DFT (r2SCAN) run on Ag₁₁Sb₃ (Amm2) finished: ρλ product along the least favorable axis = 51.2 ×10⁻¹⁶ Ω m²
DFT (r2SCAN) run on WNi₂Ir (I4̄m2) finished: ρλ product along the least favorable axis = 11.3 ×10⁻¹⁶ Ω m²
DFT (r2SCAN) run on Y₆AuZn₅ (Cmmm) finished: ρλ product along the least favorable axis = 18.1 ×10⁻¹⁶ Ω m²
DFT (r2SCAN) run on Cu₂AuGeSe₄ (I4̄2m) finished: ρλ product along the least favorable axis = 26.1 ×10⁻¹⁶ Ω m²
r²SCAN+rVV10 run on KTlAgCl₄ (Cmcm) finished: ρλ product along the least favorable axis = 326 ×10⁻¹⁶ Ω m²
r²SCAN+rVV10 run on Hf₂Te₃ (P1̄) finished: ρλ product along the least favorable axis = 71.7 ×10⁻¹⁶ Ω m²
DFT (r2SCAN) run on NbNiRhZn (I4̄m2) finished: ρλ product along the least favorable axis = 66.3 ×10⁻¹⁶ Ω m²
r²SCAN+rVV10 run on Ba₃ZnIn (Cmcm) finished: ρλ product along the least favorable axis = 121 ×10⁻¹⁶ Ω m²
DFT (r2SCAN) run on Au₄InGaBi₂ (P2/m) finished: ρλ product along the least favorable axis = 11.4 ×10⁻¹⁶ Ω m²
DFT (r2SCAN) run on Ca₄ZnAl₃ (Pmm2) finished: ρλ product along the least favorable axis = 67.8 ×10⁻¹⁶ Ω m²
DFT (r2SCAN) run on Sc3CuAu2 (P4/mmm) finished: ρλ product along the least favorable axis = 14.8 ×10⁻¹⁶ Ω m²
r²SCAN+rVV10 run on BaTe₆ (P2₁/m) finished: ρλ product along the least favorable axis = 673 ×10⁻¹⁶ Ω m²
DFT (r2SCAN) run on Zr₂NiAl₅ (Pbam) finished: ρλ product along the least favorable axis = 23.7 ×10⁻¹⁶ Ω m²
DFT (r2SCAN) run on HfTiPd (P4/mmm) finished: ρλ product along the least favorable axis = 18.9 ×10⁻¹⁶ Ω m²
DFT (r2SCAN) run on Mg₃Ag₂Al₇ (R3̄m) finished: ρλ product along the least favorable axis = 28.0 ×10⁻¹⁶ Ω m²
r²SCAN+rVV10 run on La₅Sb₄Te (Immm) finished: ρλ product along the least favorable axis = 48.9 ×10⁻¹⁶ Ω m²
DFT (r2SCAN) run on TiNbPd₆ (P4/mmm) finished: ρλ product along the least favorable axis = 15.7 ×10⁻¹⁶ Ω m²
DFT (r2SCAN) run on MgCuAl₄ (Cmcm) finished: ρλ product along the least favorable axis = 18.0 ×10⁻¹⁶ Ω m²
DFT (r2SCAN) run on Hf₆CoGe₂ (P6̄2m) finished: ρλ product along the least favorable axis = 29.0 ×10⁻¹⁶ Ω m²
DFT (r2SCAN) run on La₃PtGa₃ (C2/m) finished: ρλ product along the least favorable axis = 38.2 ×10⁻¹⁶ Ω m²
DFT (r2SCAN) run on YCuZn (Pnma) finished: ρλ product along the least favorable axis = 22.7 ×10⁻¹⁶ Ω m²
DFT (r2SCAN) run on MoSi2-type Ti₂Pd finished: ρλ product along the least favorable axis = 14.3 ×10⁻¹⁶ Ω m²
DFT (r2SCAN) run on Ca₂Ni₅C₃ (P4/mbm) finished: ρλ product along the least favorable axis = 17.5 ×10⁻¹⁶ Ω m²
DFT (r2SCAN) run on Tm3Ru2Ge3 (Cmcm) finished: ρλ product along the least favorable axis = 51.2 ×10⁻¹⁶ Ω m²
r²SCAN+rVV10 run on ZrBi2 (I4/mcm) finished: ρλ product along the least favorable axis = 75.1 ×10⁻¹⁶ Ω m²
DFT (r2SCAN) run on Ta₅Nb₅Rh₂ (C2/m) finished: ρλ product along the least favorable axis = 16.7 ×10⁻¹⁶ Ω m²
DFT (r2SCAN) run on V₃P₂ (P4/m) finished: ρλ product along the least favorable axis = 36.9 ×10⁻¹⁶ Ω m², spin polarisation of the current = 16 %
DFT (r2SCAN) run on La2Ni2Zn15 (R-3m) finished: ρλ product along the least favorable axis = 22.1 ×10⁻¹⁶ Ω m²
DFT (r2SCAN) run on Y₃Pt₂CuIn₃ (P6̄2m) finished: ρλ product along the least favorable axis = 24.5 ×10⁻¹⁶ Ω m²
DFT (r2SCAN) run on Y₂Pd₅Ag (Pbam) finished: ρλ product along the least favorable axis = 25.2 ×10⁻¹⁶ Ω m²
DFT (r2SCAN) run on MgMoRh6 (P4/mmm) finished: ρλ product along the least favorable axis = 10.5 ×10⁻¹⁶ Ω m²
DFT (r2SCAN) run on VCo7 (P-6m2) finished: ρλ product along the least favorable axis = 12.1 ×10⁻¹⁶ Ω m², spin polarisation of the current = 2 %